DFT results

[HSE06] 3C-carborundum, point defect B_C, 3C polytype, charge +1, spin 1, about C3v symmetry, nucleus: Si with 3 C at 1.89 Å and 1 B at 1.93 Å, 1.93 Å from the atom with the most spin (remark: the ground state is unsure): net spin within the atom's Voronoi cell = 0.001 electrons, s-orbital spin population in the atom's PAW sphere = -0.004 electrons, l = 1 component of the spin population in the atom's PAW sphere = -0.011 electrons, d contribution to the site's PAW-sphere spin magnetisation = 0.012 electrons
[PBEsol on HSE06 geometries] elemental silicon (Si), point defect V_Si, charge +1, spin 1/2, about D2d symmetry, nucleus: Si with 4 Si at 2.35 to 2.37 Å, 5.96 Å from the atom with the most spin, mean of 8 alike (remark: the ground state is unsure; may not be the lowest state of this charge; not fully relaxed; not the lowest state that a search found): net spin within the atom's Voronoi cell = 0.007 electrons
[DD-PBE0 on HSE06 geometries] monoclinic hafnium dioxide [P2_1/c, no. 14], O_i–Si_Hf pair, charge -1, spin 1/2, about C1 symmetry, nucleus: Hf with 7 O at 2.04 to 2.27 Å, 2.14 Å from the atom with the most spin (remark: this charge is never the stable one): net spin within the atom's Voronoi cell = -0.007 electrons
[PBEsol on HSE06 geometries] α-quartz silicon(IV) oxide [P3_221, no. 154], point defect Zn_Si, charge -1, spin 1/2, about C2 symmetry, nucleus: Si with 4 O at 1.59 to 1.63 Å, 1.59 Å from the atom with the most spin, mean of 2 alike: net spin within the atom's Voronoi cell = 0.003 electrons